Computed values

According to LDA, corundum-type V2O3 (R-3c) has a m_spin(V) of 0.00 Bohr magnetons. Experiment gives V2O3 (R-3c) an ordered moment of 1.2 μB (for V).